First-principles data

## I1 N1 Nb1, freestanding sheet
MACE-MPA-0 (machine-learned potential) results
remark: doubtful: it includes the strain energy of another functional's geometry
formation energy: -0.30 eV/atom